Simulation summary

| compound | space group | case | method | remark | result |
|---|---|---|---|---|---|
| La$_4$PTe$_2$Se | P2/m, No. 10 | - | DFT-HSE06 | - | density of states within about 0.2 eV of the Fermi level 0.375 states/eV per atom; shear modulus (Hill average) 36.62 GPa; Young's modulus (Hill average) 92.54 GPa; Poisson's ratio (Hill average) 0.264; longitudinal speed of sound in a polycrystal 4.279 km/s; transverse speed of sound in a polycrystal 2.425 km/s |
| AlIrNbLi | P$\bar{4}$2m, No. 111 | -0.8% (100) biaxial strain | DFT-r2SCAN | - | density of states within about 0.4 eV of the Fermi level 0.189 states/eV per atom; energy relative to the unstrained cell 1.441 meV/atom; mean in-plane stress, positive in tension -1.978 GPa |
| C5FeS5 | C2/c | at 6 GPa | HSE12 | - | calculated band gap 2.25 eV |
| ZnAu$_6$Sc | C2/m, No. 12 | ordered C2/m structure | MACE-MPA-0 (machine-learned potential) | - | volume 17.8 Å³/atom |
| Cd$_2$SbCl | R3m, No. 160 | - | DFT-r2SCAN | - | volume 33.3 Å³/atom |
| CuKRbP | P2$_1$/m, No. 11 | - | TASK | doubtful | hole mass (harmonic mean over directions) 3.066 m_e |
| InAlSe2 | I-42d | at 0.5 GPa | GLLB-SC | - | hole mass (harmonic mean over directions) 0.500 m_e |
| Mn$_2$YB$_2$ | I4/mmm, No. 139 | - | DFT-PBEsol | - | volume 11.5 Å³/atom |